DFT results

Crystal, Symmetry, Case, Method, Remark, Base-10 logarithm of the number of vacancies per host atom needed to bind half of the helium atoms at 100 °C, Base-10 logarithm of the number of vacancies per host atom needed to bind half of the helium atoms at 400 °C, Base-10 logarithm of the number of vacancies per host atom needed to bind half of the helium atoms at 800 °C
hexagonal Ti2AlC, "P63/mmc, hexagonal", "bound He–vacancy pair, with the vacancy on the Ti site,", RPBE on rescaled r2SCAN geometries, "not checked against measurements; the lone vacancy reconstructs, with one Al atom moved from its own site to a site of Ti", -24.8, -14.0, -9.0
Co, P63/mmc, "He trapped at a vacancy, ferromagnetic", PBEsol on rescaled RPBE geometries, not checked against measurements, -33.9, -18.7, -11.7
cubic tantalum carbide (TaC), "Fm-3m, cubic", "bound He–vacancy pair, with the vacancy on the C site,", PBEsol on rescaled r2SCAN geometries, not checked against measurements, -30.5, -17.6, -11.6
AuAl2, Fm-3m, He trapped at a vacancy of Al, RPBE on rescaled r2SCAN geometries, not checked against measurements; a site further from the vacancy may bind it more, -1.8, -1.5, -1.4
hexagonal tantalum nitride (TaN), "P-62m, hexagonal", "bound He–vacancy pair, with the vacancy on the N site,", r2SCAN meta-GGA, not checked against measurements, -15.1, -8.5, -5.4
cubic ScAl, "Pm-3m, cubic", "bound He–vacancy pair, with the vacancy on the Al site,", r2SCAN meta-GGA, not checked against measurements, -20.1, -11.4, -7.4